DFT-PBEsol predicts that a sheet of Al3Ga5Te2Se2S4 (remark: doubtful: it includes the strain energy of another functional's geometry) has an energy of mixing from Al4TeSeS2 and Ga4TeSeS2 as such sheets of 0.336 meV/atom.

PET-OMAD-S (machine-learned potential) predicts that In2 N12 Sc1 Y9 in No. 12 has a volume of 13.7 Å³ per atom.